Calculated properties

According to DFT-r2SCAN, a Ga atom (bonded to 4 O and 1 H; to 5 O without the defect; 1.93 Å from the defect) at an O vacancy with one H 2.9 Å away (charge -1; as H on metal; the missing O was bonded to 3 Ga; the metals nearest to the vacant site are Ga at 1.3 Å, Ga at 1.6 Å, Ga at 2.6 Å, Ga at 3.5 Å and Ga at 3.5 Å) in glassy Ga₂O₃ (remark: not checked against measurements; a learned potential made the glass; metals trap two of the electrons; without the cell's charged background, about 0.2 eV higher per unit of positive charge; with the core hole its sign may differ) has an initial-state chemical shift of the Ga 1s binding energy from its mean in the defect-free film of -0.22 eV and a Ga 1s BE shift (initial state only, same atom, defective minus pristine) of -0.14 eV.

At the DFT (LDA) level, KNbO₃ (perovskite) (+2% biaxial strain in the (110) film plane, Cm symmetry, axes of the pseudocubic cell with a ≤ b) (remark: the same calculation in r2SCAN+rVV10 missed its lab check; functionals give different space groups; the cell is polar, so this may be a frozen ferroelectric's response; one mode may be slightly unstable; r2SCAN+rVV10 missed a lab check of how strain shifts anatase's soft mode) shows a frequency of the soft mode polarized along a of 156 cm-1, a soft-mode frequency (E ∥ b) of 156 cm-1, a frequency of the soft mode polarized along c of 162 cm-1, a soft-mode fraction of the ionic dielectric tensor component ε_ion,aa of 0.50, a soft-mode fraction of the ionic dielectric constant along b of 0.50 and a relative weight of the soft mode in the phonon part of the permittivity (E ∥ c) of 0.12.

At the HSE06 + one-dimensional multiphonon theory level, the Sb–Pt complex (Sb_Si–Pt_Si) in Si (total spin moment of 0 μB in the +1 charge state and 1 μB in the 0 charge state) (remark: from an extrapolated curve; other routes probably dominate; such values missed their lab check badly, and real capture can be far faster) shows an electron-capture cross section of the +1 charge state at room temperature, direct multiphonon process of 1.2e-19 cm², an electron-capture cross section of the +1 charge state at 150 K, direct multiphonon process of 6.2e-22 cm², an electron-capture cross section of the +1 charge state at 450 K, direct multiphonon process of 2e-18 cm², an electron capture coefficient C_n at room temperature by direct multiphonon capture, initial charge state +1 of 2.5e-12 cm³/s, an apparent activation energy for thermally activated electron capture, from σ_n(T) near 300 K, capture at charge +1 of 0.20 eV and a direct nonradiative multiphonon hole capture cross section at room temperature, initial charge state 0 of 1.4e-18 cm².

At the DFT-HSE06 level, Na on Cd's site in Mg3CdTe4 (space group P-43m) (an ordered alloy) (remark: spin-orbit coupling matters here, and is left out; not converged with the cell's size; a lower state may be missing; a charge may not be stable; the host's gap may be too narrow; not checked against measurements) shows a transition level ε(0/+1) measured from the VBM of 0.11 eV, a transition level ε(0/+1) measured down from the CBM of 2.65 eV, a transition level ε(−1/0) measured from the VBM of 0.31 eV and a transition level ε(−1/0) measured down from the CBM of 2.44 eV.